First-principles data

Within DFT-r2SCAN, Mg2TiNbN4 (P2/m) is found to have an elastic stiffness constant C46 of -10.4 GPa.
monoclinic Sc4CoNi (No. 15) was studied in DFT-r2SCAN, where its mean Bader charge on scandium atoms equals 1.24 e, its mean Bader charge on cobalt atoms equals -2.31 e and its mean Bader charge on nickel atoms equals -2.65 e.
Within DFT-r2SCAN, VMnRu4Si2 (R-3m) is found to have an absorptive part of the interband relative permittivity at 0.5 eV of 19, an absorptive part of the interband relative permittivity at 0.75 eV of 14, an absorptive part of the interband relative permittivity at 1 eV of 11, an absorptive part of the interband relative permittivity at 1.25 eV of 14, an absorptive part of the interband relative permittivity at 1.5 eV of 17 and an absorptive part of the interband relative permittivity at 2 eV of 28.
Within DFT-r2SCAN, orthorhombic BaAu5Sn2 (No. 71) is found to have an absorptive part of the interband relative permittivity at 3 eV of 8.5 and an absorptive part of the interband relative permittivity at 5 eV of 5.6.